First-principles data

3-atom iron cluster supported on the bare (10-10) surface of wurtzite ZnO, lowest-energy 3D or upright configuration; r2SCAN+rVV10; min. d(Fe–Fe), intracluster: 2.30 angstrom; shortest distance to a surface O atom: 1.89 angstrom; overall charge state of the cluster from Bader charge analysis: 0.81 e; μ<sub>spin</sub>(cluster), Hirshfeld: 9.8 μ_B; adhesion energy from a single-point free-cluster reference at the supported geometry (positive if bound): 3.99 eV
Fe_4 on single-layer MoTe<sub>2</sub>, lowest-energy 3D or upright configuration; r2SCAN+rVV10; min. d(Fe–Fe), intracluster: 2.27 angstrom; shortest distance to a surface Te atom: 2.53 angstrom; overall charge state of the cluster from Bader charge analysis: 0.59 e; μ<sub>spin</sub>(cluster), Hirshfeld: 11.7 μ_B; adhesion energy from a single-point free-cluster reference at the supported geometry (positive if bound): 2.43 eV
2-atom Fe cluster on TiN(111) terminated by a complete O layer at the positions of the next N layer, most stable isomer lying flat on the surface; r2SCAN+rVV10 (remark: an idealized termination); min. d(Fe–Fe), intracluster: 2.27 angstrom; shortest distance to a surface O atom: 1.90 angstrom; overall charge state of the cluster from Bader charge analysis: 1.42 e; μ<sub>spin</sub>(cluster), Hirshfeld: 7.5 μ_B; adhesion energy from a single-point free-cluster reference at the supported geometry (positive if bound): 3.64 eV